Computed values

ωB97X-D3(BJ) run on entrance-channel complex of the gas-phase AlH(CH3)2 + SiH2Cl2 → Al(SiHCl2)(CH3)2 + H2 silylation, singlet finished: ΔS(298 K, 1 bar) relative to separated reactants = -152.2 J/(mol K), d(Al–Cl) of the additional bond between the reactants = 2.50 Å, Mayer bond order (MBO) of the additional Al–Cl bond linking the reactants = 0.34, d(H–Si) of the additional bond between the reactants = 2.32 Å, Mayer bond order (MBO) of the additional H–Si bond linking the reactants = 0.16, Hirshfeld group charge Q of the atoms originating from the first reactant = -0.13 e
ωB97X-D3(BJ) run on reactant-side complex on the gas-phase potential energy surface for Mo(CO)5 + Si(OH)(OSiH3)3 → MoH(OSi(OSiH3)3)(CO)5, singlet; second reactant: a molecular model of a lone silanol; surface modeled: silica finished: ΔS(298 K, 1 bar) relative to separated reactants = -193.4 J/(mol K), Hirshfeld group charge Q of the atoms originating from the first reactant = -0.11 e
ωB97X-D3(BJ) run on reactant complex (RC) of C6H5NH2 + Si(O)(OSiH3)2 → Si(OH)(OSiH3)2(NHC6H5) (gas phase), singlet; second reactant: a molecular model of a silanone, which is an Si=O; surface modeled: silica finished: ΔS(298 K, 1 bar) relative to separated reactants = -186.3 J/(mol K), Hirshfeld group charge Q of the atoms originating from the first reactant = 0.45 e
ωB97X-D3(BJ) run on intermediate of the gas-phase ligand exchange WF6 + Al(N(CH3)2)3 → W(N(CH3)2)F5 + Al(N(CH3)2)2F, singlet, with both the old and the new bonds finished: ΔS(298 K, 1 bar) relative to separated reactants = -188.1 J/(mol K), Hirshfeld group charge Q of the atoms originating from the first reactant = -0.07 e